First-principles data

At the GGA-PBEsol level, Ni₅Mn₂Cr in I4/mmm (remark: doubtful) shows a total magnetic moment per atom of 0.66 Bohr magnetons per atom.
At the GGA-PBEsol level, Ag substituting for Cu in Cu2In2S3Te in C2 (1 in 8) shows a substitution energy E_sub of 0.29 eV.
At the HSE level, the (110) facet of Ni₃Fe₂Mn in Amm2 (t_film = 4.9 Å) shows an electronic density of states near the Fermi level (within about 0.2 eV) of 0.255 states/eV per atom, a spin polarization near EF of -10.80 % and a maximum atom-resolved spin moment of 4.134 μ_B.
According to MACE-MPA-0 (machine-learned potential), CuAuTiHf in P4mm has a formation energy from the elements of -0.32 eV atom⁻¹.
According to PET-OMat-S (machine-learned potential), NiPtCoFe in I-4m2 has a formation energy from the elements of -0.12 eV atom⁻¹.
At the r²SCAN level, neutral antisite Ga on the Pt sublattice (Ga(Pt)) in GaPtLaN in P4/nmm (vs. pure elements, 32 atoms/cell) shows a defect formation energy of 1.17 eV.
At the r²SCAN level, a substitutional Zn impurity at the Ca site (Zn(Ca)) in CrCaF₆ in R-3 (substituted fraction x = 1/4) shows a substitution energy E_sub of 5.33 eV.
At the MACE-MPA-0 (machine-learned potential) level, the (10-10) facet of U₃O₈ in P-62m (t_film = 11.7 Å) shows a surface energy γ of 0.65 J/m2.
At the MGGAC level, a substitutional Ti impurity at the Sc site (Ti(Sc)) in GaInScN₃ in P-3m1 (substituted fraction x = 1/8) shows a total spin moment per cell of 1.017 μ_B and a maximum atom-resolved spin moment of 0.666 μ_B.
According to rVV10, ScGeSe₃ in Cmc2₁ (remark: without LO-TO splitting) has an ω_max(Γ) of 257 1/cm.
According to r2SCAN+rVV10, a neutral interstitial F atom (Fᵢ) in B₄P₃Sb in Amm2 (vs. pure elements, 64 atoms/cell) has a defect formation energy of 0.69 eV.
At the r²SCAN level, a substitutional S impurity at the N site (S(N)) (next to 1 C) in CoC₄N₆ in Pnnm (substituted fraction x = 1/24) shows a substitution energy E_sub of 1.16 eV.
In the lab, bulk Sc2S3 (Fddd) shows a band gap of 2.8 eV. At the r²SCAN level, the (010) facet of Sc₂S₃ in Fddd (t_film = 7.7 Å) shows a calculated minimum direct band gap of 1.487 eV.
At the MACE-MPA-0 (machine-learned potential) level, Ac in Fm-3m shows a B0 of 32 GPa.
According to mBEEF, W₂TaS₃Se₃ in Cm (remark: doubtful: it includes the strain energy of another functional's geometry) has a formation energy from the elements of -0.68 eV atom⁻¹.
At the HISS level, the (100) surface of Ta8Pd in I4/mmm (9.6 Å film) (remark: doubtful: it includes the strain energy of another functional's geometry) shows a surface energy γ of 3.46 J/m2.